First-principles data

Calculations on Ca2InGaP2 [P4mm, no. 99] with r2SCAN meta-GGA yield an a of 4.094 angstrom, a c-axis length of 8.803 angstrom, a density ρ of 3.676 g/cm^3, a ⟨d_NN⟩ of 2.533 angstrom and an average P nearest-neighbor distance of 2.354 angstrom.
Calculations on a (100)-oriented surface of Sr3PdP4 [Immm, no. 71] (11.5 Å thick film) with r2SCAN meta-GGA yield a density of states within about 0.2 eV of the Fermi energy of 0.500 states/eV per atom.
Calculations on the (110) surface of HfS [I41md] (17.9 Å film) with HISS yield a calculated min. direct gap of 0.569 eV.
With r2SCAN meta-GGA, we obtain for Ti4Mo [P21/m] a shortest interatomic distance d_min of 2.674 angstrom.
Calculations on a (110)-oriented surface of Cs2TcBr6 [Fm-3m, no. 225] (3.7 Å thick film) with r2SCAN meta-GGA yield a work function Φ of 5.37 eV.
Calculations on a 2D sheet of Hf2SSe3 [P2_1/m, no. 11] (layer number N = 1) with TASK yield a hole conductivity effective mass (directional harmonic mean) of 0.241 mₑ.
With TM, we obtain for a V_In[0] center in Mg6ZnIn2 [P-62m, no. 189] (27-atom supercell, referenced to the pure elements) (remark: doubtful: it includes the strain energy of another functional's geometry) a formation energy of 1.26 eV.
Calculations on Ir7NiSn3Ge [Cm, no. 8] with SevenNet-l3i5 (machine-learned potential) yield an incompressibility of 204 GPa.
With r2SCAN meta-GGA, we obtain for a neutral Cu-on-P antisite (site 1 of 3) in Sr2AgCu3P4 [P-4m2] (30-atom cell, from the pure elements) a formation energy of 0.31 eV.
Calculations on CrB2 [P6_3/mmc, no. 194] with r²SCAN+rVV10 yield a density of states within about 0.4 eV of the Fermi energy of 0.352 states/eV per atom.
Calculations on a V_Ca[0] center in CaScS2 [R-3m, no. 166] (supercell of 28 atoms) with TASK yield a density of states within about 0.4 eV of the Fermi energy of 0.388 states/eV per atom.
With DFT-LDA, we obtain for Pb substituting for Bi in SrBi2O4 [R-3m] (1 in 8) (remark: doubtful: the moment doesn't fit the electron count, so bands are partly filled on this k-mesh) a total spin magnetic moment of the cell of 0.777 μ_B and a maximum local spin moment of 0.134 μ_B.
With MACE-MPA-0+D3(BJ) (machine-learned potential), we obtain for SnGe2SiS8 [P-4, no. 81] a formation energy from the elements of -0.51 eV atom⁻¹.
With PET-OMat-S (machine-learned potential), we obtain for SrCuBi [R3m, no. 160] a formation energy from the elements of -0.44 eV atom⁻¹.
Calculations on β-K2SO4-type Ba2SiO4 with DD-r²SCANH yield a calculated largest E_g near the Fermi energy of 7.957 eV and a calculated gap between the highest occupied and lowest unoccupied levels of 7.957 eV.
With r²SCAN+rVV10, we obtain for a (100)-oriented slab of RuB2 (about 10 Å thick, with iridium in place of the outermost ruthenium) a work function Φ of 5.34 eV.
With DFT (PBEsol), we obtain for a (001)-oriented surface of RhSb2 [P2_1/c, no. 14] (6.0 Å thick film) a work function Φ of 4.29 eV.
With DFT (PBEsol), we obtain for YIrPtSi2 [P4/nmm, no. 129] a density of states within about 0.4 eV of the Fermi energy of 0.332 states/eV per atom.
With HSE06 hybrid DFT, we obtain for the (100) surface of AuAsO4 [I-4] (15.1 Å film) a ⟨d_NN⟩ of 1.744 angstrom, a geometric slab thickness excluding atomic radii of 13.93 angstrom and a shortest interatomic distance d_min of 1.687 angstrom.
Calculations on SnGe4 [I41/a] with DFT-LDA (remark: doubtful: it includes the strain energy of another functional's geometry) yield a formation energy from the elements of 0.04 eV atom⁻¹.
With DFT-LDA, we obtain for a (110)-oriented surface of CsCl-type DyAl (5.0 Å thick film) a work function Φ of 3.08 eV.
Calculations on Ru6CuIr2Co6 [Cm, no. 8] with PET-OMat-S (machine-learned potential) (remark: not the ground state) yield a formation energy from the elements of 0.17 eV atom⁻¹.
With r²SCAN0, we obtain for a Ge_Se[0] center (site 1 of 4) in KLaGeSe4 [P2_1, no. 4] (supercell of 28 atoms) a calculated largest E_g near the Fermi energy of 2.397 eV, a calculated gap between the highest occupied and lowest unoccupied levels of 2.397 eV, a total spin magnetic moment of the cell of 2 μ_B and a maximum local spin moment of 0.576 μ_B.
Calculations on BaSr2Au6 [P6/mmm] with PET-OMat-S (machine-learned potential) yield a C44 of 16.84 GPa, a ν_H of 0.354, an aggregate compressional wave velocity V_P of 2.548 km s⁻¹, a v_t (polycrystal) of 1.210 km s⁻¹ and a θ_D^el of 134.3 K.